First-principles data

With PBE+D3(BJ), we obtain for a sheet of Mo4STe7 [Pm] (1 layer) a mean distance to the nearest neighbour of 2.665 Å, a height between the outermost atoms of 10.49 Å, a lattice constant a of 3.395 Å and a lattice constant b of 6.209 Å.

With DFT (LDA), we obtain for the neutral v<sub>Mg</sub> defect (site 2 of 2) in MgZnO<sub>2</sub> [C2/m, #12] (32-atom supercell) a mean outward shift of the defect site's first shell of neighbours of 0.209 Å and a largest shift of a host atom of 0.286 Å.

With DFT-PBE, we obtain for the W<sub>Ti</sub> defect in TiCoPt<sub>2</sub>Al<sub>2</sub> [Amm2, #38] (site fraction 1/6) a density of states within about 0.4 eV of the Fermi level of 0.699 states/eV per atom, a spin polarisation near the Fermi level of 2.35 %, a net spin moment of the cell of 2.515 μB and a largest spin moment on one atom of 0.464 μB.

Calculations on SnSi<sub>3</sub>Ge<sub>4</sub> [P-43m, #215] with PET-OMAD-S (machine-learned potential) yield a volume of 22.9 Å³ per atom.

Calculations on a (1 1 0) slab of MgCdSe<sub>2</sub> [I-42d, #122] (12.7 Å thin film) with PBE0@PBE yield a theoretical smallest direct gap of 3.474 eV.

With rVV10, we obtain for a sheet of PtS2 [P-3m1] (1 layer) an electron affinity of 4.71 eV.

Calculations on a nanosheet of BiSbSTe<sub>2</sub> [R3m, #160] (2-layer stack) with MS2 (remark: doubtful) yield an electron affinity of 5.49 eV.

Calculations on In<sub>6</sub>Ga<sub>6</sub>TeS<sub>2</sub>Se<sub>9</sub> [P31m, #157] with PET-OMAD-S+D3(BJ) (machine-learned potential) yield a bulk modulus of 35 GPa.